{"formula": "bare tetragonal SrTiO3(001), SrO-ended", "case": "recoil ejection of Sr from the surface, PKA: Sr with 8 Sr–O bonds to the surface, depth from topmost atom: 0.19 Å, E_PKA = 11.77 eV, direction: outward normal, cell: 1.21 nm², temperature: 0 K, one trajectory", "xc": "r²SCAN molecular dynamics", "instantaneous restoring force experienced by Sr at time 102.47 fs [eV/Å]": 1.39, "instantaneous restoring force experienced by Sr at time 132.47 fs [eV/Å]": 0.98, "instantaneous restoring force experienced by Sr at time 171.47 fs [eV/Å]": 0.41}